DFT results

## NbLiN2 [Pnma, no. 62]
r²SCAN results
crystal density: 4.50 g/cm^3
ΔE vs. competing phases: -46 meV/atom
E_coh per atom: 5.53 eV per atom

## Mg2Y [Cmcm, no. 63], hydrogen interstitial (H_i)
r²SCAN results
remark: in a cell of 30 atoms
single-atom hydrogen binding energy in the host: 1.23 eV
effective volume of one added hydrogen atom: 1.3 Å^3

## Ge7S3 [P-3, no. 147]
HSE results
theoretical smallest direct band-gap energy Eg,dir: 0.95 eV
theoretical electronic band gap Eg with SOC included: 0.86 eV
crystal density: 3.97 g/cm^3
ΔE vs. competing phases: 36 meV/atom

## Ru8Ba7O32 [P1, no. 1]
r²SCAN results
bulk modulus B: 39 GPa

## double perovskite SnMgLa2O6, element: O, temperature: 1200, vacancies: 2
PET-MAD corrected by r2SCAN+U, by classical dynamics results
base-10 logarithm of the oxygen tracer diffusivity D* (or its upper bound) at 1200 K and 2% vacancies on the O sublattice, by MD using a DFT-corrected machine-learning potential: -6.86 cm²/s
log₁₀ σ_O (ionic, 1200 K, 2% of O sites vacant, value or upper limit): -1.49 log₁₀ of S/cm
Ea for O diffusion (2% O-site vacancies, DFT-corrected MLIP-MD): 0.64 eV

## Ga2Si2O7 [C2/m, no. 12]
evGW0 from r2SCAN results
smallest direct gap from eigenvalue self-consistent GW0: 7.16 eV

## Sc5O7 [C2/m, no. 12]
r2SCAN+rVV10 results
elastic shear modulus: 98 GPa
E: 251 GPa

## V6Ba10O25 [P-6, no. 174], (10-10) surface plane
r2SCAN+rVV10 results
E_surf: 0.7 J m⁻²

## CsY3Te4 [R-3m]
r2SCAN+rVV10 results
volume per atom: 34 Å³ per atom

## SnLiCsS3 [P-1, no. 2]
r2SCAN+rVV10 results
⟨γ⟩_Wulff: 0.27 J m⁻²
Wulff area ratio A_{hkl}/A_total for the dominant form: 17 %
flatness of the Wulff construction: 1.5
elongation of the equilibrium crystal shape: 1.29
Wulff shape sphericity Ψ: 0.88
energy of formation for a particle 5 nanometres in size: -1.011 eV per atom

## AlGaS3 [Pnma, no. 62]
HSE results
theoretical energy band gap: 3.8 eV

## Cr3B2 [Cmmm, no. 65], (010) surface plane
r²SCAN results
E_surf: 2.5 J m⁻²

## Zn7Ru9Sb8 [Fm-3m, no. 225], (110) surface plane
RPBE results
RPBE-calculated sulfur adsorption energy ΔE_S*: -1.91 eV

## SrBON [P21/c, no. 14]
r²SCAN results
enthalpy of formation: -2.2 eV per atom

## NaLi2SrCaPN4 [P21]
HSE results
total magnetic moment per atom: 0.0 μB/atom

## AlLaN2 [P3121, no. 152]
r²SCAN results
crystal density: 5.50 g/cm^3
ΔE vs. competing phases: 0 meV/atom
E_coh per atom: 5.87 eV per atom

## CuLi3S2 [P42/mcm, no. 132]
HSE results
total magnetic moment per atom: 0.0 μB/atom

## Cu3PS4 [I-42m, no. 121], hydrogen interstitial (H_i)
r2SCAN+rVV10, against HSE06's band edges results
donor level below the CBM: 1.17 eV
acceptor level above the VBM: 0.96 eV
min(ET − EV, EC − ET) for the deepest defect level: 0.96 eV

## Ni3Fe5 [P4/mmm, no. 123], (102) surface plane
r²SCAN results
E_surf: 2.5 J m⁻²

## Be7C2N2 [Fd-3m, no. 227]
r²SCAN results
volume per atom: 7 Å³ per atom

## Ni3O5B [Pbam, no. 55]
r2SCAN+U results
enthalpy of formation: -1.6 eV per atom

## GaNi2Si [P21, no. 4], slab: large
r²SCAN results
remark: +0.59 eV on another face
E_ads(H) − E_ads(Cl) (r2SCAN): 1.00 eV

## Zn8MgP2Se6 [Imm2, no. 44]
DD-RSH-CAM with spin-orbit coupling results
theoretical energy band gap: 2.6 eV

## OsTe2 [Pa-3]
HSE results
theoretical smallest direct band-gap energy Eg,dir: 0.52 eV
theoretical electronic band gap Eg with SOC included: 0.29 eV